formula	symmetry	theory	E_form [eV per atom]	experiment
BaUO4	Pbcm	r²SCAN	-3.44	formation enthalpy = -1997.1 kJ/mol